Calculated properties

## PbReO4Cl (space group Cm)
HSE06 results
calculated minimum direct energy gap: 3.84 eV

## Hf₂N₂S (space group #164)
a calculation of effective masses (r2SCAN on HSE06's structure, without spin-orbit coupling) results
smallest principal effective mass of holes: 0.35 m_e
largest principal effective mass of holes: 0.59 m_e
energy separation to the next band at the valence band maximum: 0.99 eV
smallest splitting between the lowest and next conduction bands near the conduction band minimum: 2.07 eV
closest approach in energy of the top valence band to the next lower band around the VBM: 0.88 eV
larger of mean m_e* and mean m_h* at the r²SCAN level: 0.48 m_e